MgSbO2Cl (P21/m) by r2SCAN+rVV10 -> electron density of states mass 1.4 m_e, effective density of conduction states at 300 K 4.3e+19 per cm³, distance to the next conduction band 0.64 eV, hole mass 1.2 m_e, hole density of states mass 2.3 m_e, effective density of valence states at 300 K 8.5e+19 per cm³